Computed values

When Cs4Mg3F10 (Cmce) is calculated with r2SCAN meta-GGA, the shear modulus is 18.5 GPa, the Young's modulus is 48.1 GPa, the Poisson ratio is 0.30, the density is 4.34 g/cm³, the hydrostatic bulk modulus is 39.5 GPa and the universal anisotropy index is 0.09.

When Ta4Nb3Ru (P4/mmm) is calculated with r2SCAN meta-GGA, the shear modulus is 66.0 GPa, the Young's modulus is 179 GPa, the Poisson ratio is 0.36, the density is 13.2 g/cm³, the hydrostatic bulk modulus is 209 GPa and the universal anisotropy index is 0.02.

When La13Gd3O24 (P1) is calculated with r2SCAN meta-GGA, the shear modulus is 44.6 GPa, the Young's modulus is 119 GPa, the Poisson ratio is 0.34, the density is 6.18 g/cm³, the hydrostatic bulk modulus is 123 GPa and the universal anisotropy index is 0.18.

When Ni4Si (I4/m) is calculated with r2SCAN meta-GGA, the shear modulus is 69.9 GPa, the Young's modulus is 191 GPa, the Poisson ratio is 0.37, the density is 8.37 g/cm³, the hydrostatic bulk modulus is 237 GPa and the universal anisotropy index is 2.8.

We ran r2SCAN meta-GGA on Nb3Mo3SnSi (R3) and found that its shear modulus is 111 GPa, its Young's modulus is 285 GPa, its Poisson ratio is 0.28, its density is 8.97 g/cm³, its hydrostatic bulk modulus is 213 GPa and its universal anisotropy index is 0.14.

When Ba3Ir2Ga3 (Cmcm) is calculated with r2SCAN meta-GGA, the shear modulus is 14.2 GPa, the Young's modulus is 38.2 GPa, the Poisson ratio is 0.35, the density is 7.72 g/cm³, the hydrostatic bulk modulus is 36.7 GPa and the universal anisotropy index is 0.93.

We ran r2SCAN meta-GGA on Sr2CuZnO2Se2 (P3m1) and found that its shear modulus is 27.7 GPa, its Young's modulus is 72.4 GPa, its Poisson ratio is 0.31, its density is 5.07 g/cm³, its hydrostatic bulk modulus is 61.5 GPa and its universal anisotropy index is 0.08.

We ran r2SCAN meta-GGA on Ti5Al3 (Cmmm) and found that its shear modulus is 64.9 GPa, its Young's modulus is 162 GPa, its Poisson ratio is 0.25, its density is 4.06 g/cm³, its hydrostatic bulk modulus is 107 GPa and its universal anisotropy index is 1.8.

When Ca2MgPd4P3 (P-4m2) is calculated with r2SCAN meta-GGA, the shear modulus is 34.9 GPa, the Young's modulus is 94.3 GPa, the Poisson ratio is 0.35, the density is 5.90 g/cm³, the hydrostatic bulk modulus is 105 GPa and the universal anisotropy index is 0.13.

When SrMg3Ge2 (C2/m) is calculated with r2SCAN meta-GGA, the shear modulus is 32.8 GPa, the Young's modulus is 80.3 GPa, the Poisson ratio is 0.22, the density is 3.64 g/cm³, the hydrostatic bulk modulus is 48.4 GPa and the universal anisotropy index is 0.25.

We ran r2SCAN meta-GGA on Mg6PdAu (I4/mmm) and found that its shear modulus is 29.2 GPa, its Young's modulus is 74.7 GPa, its Poisson ratio is 0.28, its density is 4.85 g/cm³, its hydrostatic bulk modulus is 52.9 GPa and its universal anisotropy index is 4.9.

When Ti6In2O (C2/m) is calculated with r2SCAN meta-GGA, the shear modulus is 58.0 GPa, the Young's modulus is 149 GPa, the Poisson ratio is 0.29, the density is 6.03 g/cm³, the hydrostatic bulk modulus is 117 GPa and the universal anisotropy index is 0.99.